AgC₄N₃ (Ima2, no. 46) / PET-OMat-S+D3(BJ) (machine-learned potential) / lowest optical phonon at the zone centre (negative if imaginary): 41.37 cm⁻¹
Cd₃MgS₃Se (P3m1, no. 156), at 2 GPa / PET-MAD-S 1.6 (machine-learned potential) / volume: 24.7 Å³ per atom
CuAg₂W (Pmmm, no. 47) / HSE06 / calculated band gap: 0.00 eV
Ga₃V₂Ti (Cmmm, no. 65), +1.2% uniaxial strain along [010] / r2SCAN+SOC / density of states within about 0.2 eV of the Fermi level: 0.484 states/eV per atom / energy relative to the unstrained cell: 0.678 meV/atom / uniaxial stress, positive in tension: 1.364 GPa
Cr₄NbTa (F4̄3m, no. 216) / r2SCAN (remark: without LO-TO splitting) / highest zone-center phonon: 412 cm⁻¹
AlGaScN₃ (P3m1, no. 156), +0.5% uniaxial strain along [1-100] / r2SCAN / lattice constant a: 3.037 Å / lattice constant c: 7.342 Å / density: 5.220 g/cm³ / mean distance to the nearest neighbour: 2.107 Å / shortest distance from Sc to its first shell of neighbours: 2.192 Å / longest distance from Sc to its first shell of neighbours: 2.204 Å
YRbTe₂ (P6₃/mmc, no. 194) / PBEsol / formation energy: -1.39 eV per atom
Be₂Cd₂SeTe₃ (P3m1, no. 156) / r2SCAN (remark: without LO-TO splitting) / highest zone-center phonon: 487 cm⁻¹
YLiSe₂ (R3̄m, no. 166) / WC / volume: 22.3 Å³ per atom
Hf3ZrCN3 (Pm-3m) / PBEsol / lowest optical phonon at the zone centre (negative if imaginary): 152.5 cm⁻¹
Al₂In₃AsSb₄ (R3m, no. 160), at 2 GPa / HSE06 / calculated smallest direct gap: 0.414 eV
LuAgO2 (P63/mmc) / HSE06 / volume: 15.8 Å³ per atom
Rh₂RuCuTa₈ (I4/mmm, no. 139) / PBEsol (remark: without LO-TO splitting) / highest zone-center phonon: 194 cm⁻¹
CdSc₂Si₂ (P4/mbm, no. 127) / MS0 / calculated band gap: 0.00 eV
BiYNa₂O₄ (P2/m, no. 10) / LDA / calculated band gap: 2.14 eV
Al2Se3 (Cc), +2% biaxial strain in the (001) plane / HSE06 / calculated smallest direct gap: 2.901 eV / energy relative to the unstrained cell: 3.463 meV/atom / mean in-plane stress, positive in tension: 1.031 GPa; vs experiment: unstrained Al2Se3 (α, monoclinic, Cc): band gap = 3.1 eV
Mn₂SrBa₂O₈ (R3̄m, no. 166), -0.75% biaxial strain in the (0001) plane / r2SCAN+rVV10 / magnetic moment: 0.31 μB per atom
Ag3BiS4 (I-42m) / PBEsol / density of states within about 0.2 eV of the Fermi level: 0.565 states/eV per atom / shear modulus (Hill average): 11.38 GPa / Young's modulus (Hill average): 32.20 GPa / elastic constant C11: 72.12 GPa / elastic constant C12: 58.81 GPa / elastic constant C13: 58.62 GPa
ZnCuRhY (F4̄3m, no. 216) / PBEsol (remark: without LO-TO splitting) / highest zone-center phonon: 197 cm⁻¹
Ag₄Rh (I4/m, no. 87) / PBEsol / volume: 15.9 Å³ per atom
La2Hf2O7 (C2/m) / r2SCAN / density: 6.244 g/cm³ / mean distance to the nearest neighbour: 2.045 Å / lattice constant a: 7.124 Å / lattice constant b: 10.09 Å / lattice constant c: 5.624 Å / β of the conventional cell: 100.8 °; vs experiment: La2Hf2O7 (pyrochlore, Fd-3m): density = 7.84 g/cm³
AlKSeTe (I2₁2₁2₁, no. 24), +2.4% uniaxial strain along [010] / LDA / calculated smallest direct gap: 2.266 eV
HfTeHBr (Cm, no. 8) / MACE-MPA-0+D3(BJ) (machine-learned potential) / highest zone-centre vibration of the computed cell: 1114 cm⁻¹
Cu2SiS3 (Cmc21) / PBEsol (remark: without LO-TO splitting) / highest zone-center phonon: 542 cm⁻¹